Computed values

Cu1 Se4 V2 (space group Pm) by DFT-r2SCAN (remark: metallic, and in good metals electrons carry most of the heat) -> bulk over shear modulus 2.16, longitudinal sound speed 4.20 km/s, transverse sound speed 2.25 km/s, mean sound speed 2.51 km/s, Debye temperature 275 K, minimum lattice thermal conductivity 0.65 W/(m K)
Co(C4H6N8)(N3)2 (space group P-1) by r2SCAN+rVV10 -> energy above hull 369 meV/atom, cohesive energy 4.46 eV/atom, density 2.07 g/cm³
YMgZn (space group P-62m) by DFT-r2SCAN -> plasma frequency 3.42 eV, rms Fermi velocity 3.76 ×10⁵ m/s, resistivity times mean free path 17.1 ×10⁻¹⁶ Ω m², lowest plasma frequency 2.50 eV, highest plasma frequency 4.76 eV, resistivity times mean free path along best axis 9.45 ×10⁻¹⁶ Ω m²
K2LiSbS4 (space group I-42m) by r2SCAN+rVV10 -> volume 24.4 Å³ per atom